According to rev-vdW-DF2 on r2SCAN+rVV10 geometries, the reaction Si-N + NH3 → Si-NH2 + H-N of one molecule with one Si-N bond in amorphous Si3N4 (at the bond with the lowest transition state found) (remark: barely checked against measurements; a learned potential made the glass; probably about 0.2 eV too low, to judge by coupled cluster on molecules; the attacked bond doesn't fully break) has an activation barrier (from the molecule's lowest state beside the bond) of 1.30 eV.
At the ωB97M-V//r2SCAN+rVV10 with a CCSD(T) cluster correction level, the reaction GeH4(g) + H* → GeH3* + H2(g) (exchange with a surface group; the molecule's Ge atom gives one of its own H atoms to the leaving group, and takes the surface's) at a surface Si atom on H-terminated Si(001)-(2×1) with one subsurface Ge atom directly below the reaction site (surface supercell of 2.36 nm²) (remark: not checked against measurements; a lower path may exist) shows an activation barrier (from the adsorbed state) of 2.24 eV, a transition-state energy (relative to the separated reactants) of 1.97 eV, a reverse barrier (from the adsorbed products) of 2.33 eV and an overall barrier (largest rise from any state to a later one, desorption included) of 2.24 eV.
At the r2SCAN+rVV10 level, the reaction O-GaEt2* + H2O + H2O → O-GaEt(OH)* + C2H6 + H2O (co-reactant's ligand exchange; following O-H* + GaEt3 → O-GaEt2* + C2H6; the grafted Ga is bonded to one O and one OH of the surface) on α-cristobalite SiO2(101) with single silanols (one OH per surface Si) at 4.9 per nm² (surface supercell of 1.63 nm²) (remark: this method missed its lab check on barriers) shows an activation barrier (from the adsorbed state) of 1.05 eV, a transition-state energy (relative to the separated reactants) of -0.47 eV and a reverse barrier (from the adsorbed products) of 0.69 eV.
At the r2SCAN+rVV10 level, the reaction Si-H* + MoO2Br2 → Si-(MoO2Br2·H)* on Si(100) (2×1) reconstructed surface with every dimer atom capped by one H (supercell area of 1.18 nm²) (remark: this method missed its lab check on barriers) shows an activation barrier (from the adsorbed state) of 0.76 eV and a transition-state energy (relative to the separated reactants) of 0.29 eV.
At the rev-vdW-DF2//r2SCAN+rVV10 level, the reaction C6H13S* + H2O → HexSH + OH* at a full inhibitor layer of hexanethiol (bound by HexSH → C6H13S* + ½ H2; 6.1 per nm²) on bare W(110) (1.48 nm² cell) (remark: r2SCAN+rVV10 missed its lab check on layers' densities and losses; a higher saddle may lie on the way; an unconfirmed saddle; includes a rearrangement of the surface; the reference surface relaxed to a lower form; the saddle may be that of another motion) shows an activation barrier (from the adsorbed state) of 0.84 eV.
At the ωB97M-V//r2SCAN+rVV10 level, the reaction SiMe3(NHSiMe3) → SiMe3* + NHSiMe3* (SiMe3(NHSiMe3) = hexamethyldisilazane) on amorphous HfO2 with 6.7 OH per nm² (1.19 nm² cell) (remark: r2SCAN+rVV10 missed its lab check on barriers; one patch of a glass that a learned potential made) shows an activation barrier (from the adsorbed state) of 1.11 eV and a transition-state energy (relative to the separated reactants) of -0.03 eV.
At the RPBE//r2SCAN+rVV10 level, the reaction C2H4(g) → C2H4* (addition to dangling bonds; one C atom bonds to each site) at an atom of a step's edge and the lower terrace's nearest (bare C and bare Si) on H-precovered 4H-SiC(0001) surface with bilayer steps, bare only where the reaction needs open sites (surface supercell of 2.62 nm²) (remark: r2SCAN+rVV10 missed its lab check on barriers) shows an activation barrier (from the adsorbed state) of 0.38 eV, a transition-state energy (relative to the separated reactants) of 0.47 eV, a reverse barrier of 3.32 eV and an overall barrier (largest rise from any state to a later one) of 0.47 eV.
At the HSE06-D3(BJ)//r2SCAN+rVV10 level, the reaction SiH4(g) + Cl* → SiH3* + HCl(g) (exchange with a surface group; the two bonds swap partners) at a surface Ge atom on chlorine-terminated Ge(111) surface (surface supercell of 1.25 nm²) (remark: not checked against measurements) shows an activation barrier (from the adsorbed state) of 2.40 eV, a transition-state energy (relative to the separated reactants) of 2.22 eV, a reverse barrier (from the adsorbed products) of 2.40 eV and an overall barrier (largest rise from any state to a later one, desorption included) of 2.40 eV.
According to rev-vdW-DF2//r2SCAN+rVV10, the etch step CHF3(g) → CF2 (near the surface, with no covalent bond to it) + F (on 1 Sn) + H (on 1 O) (CHF3 breaking its C-F bond) on adsorbate-free rutile SnO2(110) (in-plane cell area of 1.29 nm²) (remark: not checked against measurements; sensitive to the slab's thickness) has an activation barrier (from the adsorbed state) of 0.71 eV, a transition-state energy (relative to the separated reactants) of 0.15 eV and an overall barrier (largest rise from any state to a later one) of 0.71 eV.
According to optB88-vdW//r2SCAN+rVV10, the reaction BuSH → C4H9S* + H* (by C-H scission; BuSH = butanethiol) on clean (100) surface of TiC (supercell area of 1.21 nm²) (remark: r2SCAN+rVV10 missed its lab check on barriers) has an activation barrier (from the adsorbed state) of 1.26 eV and a transition-state energy (relative to the separated reactants) of 0.19 eV.
At the rev-vdW-DF2//r2SCAN+rVV10 level, the reaction Hf(NMe2)4 → Hf(NMe2)3* + NMe2* (dissociative adsorption) on clean (111) surface of Al (surface supercell of 1.10 nm²) (remark: r2SCAN+rVV10 missed its lab check on barriers; a higher saddle may lie on the way; a lower path may exist; crowded by its periodic images; the saddle covers only part of the step; the saddle may be that of another motion) shows an activation barrier (from the adsorbed state) of 0.69 eV, a transition-state energy (relative to the separated reactants) of -1.07 eV, a reverse barrier of 0.13 eV and an overall barrier (largest rise from any state to a later one) of 0.69 eV.
At the optB88-vdW//r2SCAN+rVV10 level, the reaction Hf(OtBu)4 → Hf(OtBu)3* + OtBu* (Hf(OtBu)4 = tetrakis(tert-butoxo)hafnium) on a-Al2O3 with an OH site density of 7.2 sites/nm² (supercell area of 2.22 nm²) (remark: r2SCAN+rVV10 missed its lab check on barriers; includes a surface proton's move; one patch of a glass that a learned potential made; the saddle may be that of another motion; the slab has a lower form) shows an activation barrier (from the adsorbed state) of 0.93 eV.